Compound & Space group & Theory & Result \\
\hline
LiMgF3 & R3c & r2SCAN & mean Bader basin volume V$_{Bader}$ of Li 2.9 Å^3; mean Bader basin volume V$_{Bader}$ of Mg 4.4 Å^3; mean Bader basin volume V$_{Bader}$ of F 14.0 Å^3 \\
tetragonal CoRuIr$_6$ & P4/mmm & r2SCAN & mean Bader basin volume V$_{Bader}$ of Co 9.4 Å^3; mean Bader basin volume V$_{Bader}$ of Ru 12.3 Å^3; mean Bader basin volume V$_{Bader}$ of Ir 14.8 Å^3 \\
CaY2Te4 & Cmcm & r²SCAN+rVV10 & mean Bader basin volume V$_{Bader}$ of Ca 15.7 Å^3; mean Bader basin volume V$_{Bader}$ of Y 16.3 Å^3; mean Bader basin volume V$_{Bader}$ of Te 45.7 Å^3 \\
AgMn2Cl6 & P-31m & r²SCAN+U & mean Bader basin volume V$_{Bader}$ of Ag 18.0 Å^3; mean Bader basin volume V$_{Bader}$ of Mn 10.7 Å^3; mean Bader basin volume V$_{Bader}$ of Cl 27.2 Å^3 \\
orthorhombic Y$_3$Cu$_8$Al$_3$ & Immm & r2SCAN & mean Bader basin volume V$_{Bader}$ of Y 15.2 Å^3; mean Bader basin volume V$_{Bader}$ of Cu 18.2 Å^3; mean Bader basin volume V$_{Bader}$ of Al 12.2 Å^3 \\
tetragonal Ca$_2$ZnGa$_7$ & P$\bar{4}$m2 & r2SCAN & mean Bader basin volume V$_{Bader}$ of Ca 14.7 Å^3; mean Bader basin volume V$_{Bader}$ of Zn 18.0 Å^3; mean Bader basin volume V$_{Bader}$ of Ga 21.0 Å^3 \\
VCr2Si6 & C222 & r2SCAN & mean Bader basin volume V$_{Bader}$ of V 9.3 Å^3; mean Bader basin volume V$_{Bader}$ of Cr 10.1 Å^3; mean Bader basin volume V$_{Bader}$ of Si 13.0 Å^3 \\
orthorhombic CuAlTeS & I2$_1$2$_1$2$_1$ & r2SCAN & mean Bader basin volume V$_{Bader}$ of Cu 15.4 Å^3; mean Bader basin volume V$_{Bader}$ of Al 6.7 Å^3; mean Bader basin volume V$_{Bader}$ of Te 39.3 Å^3; mean Bader basin volume V$_{Bader}$ of S 29.0 Å^3 \\